At the PET-MAD-S 1.6 (machine-learned potential) level, Fr2NiH3F in Fmm2 shows a bulk modulus B_0 of 15 GPa.